Simulation summary

- amorphous InGaZnO4 (cooled at 3 K/ps), O atom (neighbours Zn at 2.03 Å (which has 4 O), In at 2.12 Å (6 O), In at 2.26 Å (6 O), In at 2.42 Å (5 O); 3.22 Å from the defect) at interstitial H (charge -1; as H on metal; nearest metals In at 1.8 Å, Zn at 1.9 Å, Zn at 2.1 Å, Zn at 2.3 Å and In at 3.2 Å): DFT-r2SCAN (remark: such values missed their lab check; a learned potential made the glass; usually not the lowest form at this charge; includes a lasting rearrangement of the glass) ¹⁷O C_Q 3.00 MHz, η (EFG) 0.32